{"compound": "InGa3BSb5", "space_group": "R3m", "method": "r2SCAN meta-GGA", "mass per unit volume [g/cm³]": 5.616, "mean nearest-neighbour (NN) spacing [angstrom]": 2.566, "lattice parameter a [angstrom]": 4.276, "length of lattice vector c [angstrom]": 52.85, "average distance from the Sb site to its first coordination shell [angstrom]": 2.630}
{"compound": "Ga2Al2PBi3", "space_group": "P3m1", "method": "DFT (PBEsol)", "formation enthalpy [eV/atom]": 0.0}
{"compound": "CdZn3STe3", "space_group": "Amm2", "method": "HISS", "directionally averaged hole effective mass (harmonic mean) [m0]": 0.267}
{"compound": "RbKS", "space_group": "P4/nmm", "method": "r2SCAN meta-GGA", "V/N [Å³ per atom]": 34}